Calculated properties

When Ba2Mn3O5 [C2/m] is calculated with DFT (r2SCAN), the net magnetic moment μ is 0.0 μB/atom.
When A-Gd2O3 (-3% strain applied along the [1-100] axis) is calculated with DFT (r2SCAN), the net magnetic moment μ is 2.8 μB/atom.